| Compound | Symmetry | System | Theory | Remark | Result |
|---|---|---|---|---|---|
| InGa4Al2As7 | R3m | neutral antisite aluminum on the arsenic sublattice (AlAs) (site 5 of 7), 42-atom simulation cell | DFT (r2SCAN) | doubtful: the moment doesn't fit the electron count, so bands are partly filled on this k-mesh | calculated energy of the lowest unoccupied state relative to the highest occupied state 0.000 eV |
| K5H4F | Immm | - | DFT-PBEsol | - | lowest zone-centre optic mode frequency (negative when imaginary) 74.60 1/cm |
| CrPd2O6 | C2/m | nanosheet, 1L | N12 | - | E_vac − E_F 7.29 eV |
| LiTcF6 | Fm-3m | neutral hydrogen interstitial (H_i), vs. pure elements, 32 atoms/cell | BLYP | doubtful: it includes the strain energy of another functional's geometry | formation energy E_f 3.07 eV |
| Ba2YB2O6Cl | P21/m | neutral barium vacancy (VBa) (15-fold site), vs. pure elements, 48 atoms/cell | DFT-PBEsol | - | formation energy E_f 9.24 eV |
| cubic KCuF3 | - | chlorine substitutional on fluorine (ClF), dopant: Cl, 4.17% | DFT (r2SCAN) | - | average DOS within approximately ±0.4 eV of the Fermi level 0.337 states/eV per atom |
| Mg3Y3Cu2Ga(10-10) surface | P-62m | thickness t = 6.4 Å | DFT (r2SCAN) | - | surface energy γ 1.29 J m-2 |
| Nb8Ni(110) surface | I4/mmm | thickness t = 13.5 Å | DFT-PBEsol | - | surface energy γ 2.56 J m-2 |